Simulation summary

According to rev-vdW-DF2, the band of the Si-O stretch of OH bonded to In and Si (one mode per cell) at the reacting site after the step In-O-H* + HfCl4 → In-O-HfCl3* + HCl (earlier: InMe3 binds at O-H and loses Me as CH4, then H2O replaces the grafted group's Me with OH, releasing CH4 (twice)) on α-cristobalite SiO2(101) with 4.9 single silanols per nm² (1.6 nm² cell) (remark: such values missed their lab check in r2SCAN+rVV10; the product may have lower forms) has a harmonic normal-mode frequency of 819 cm-1.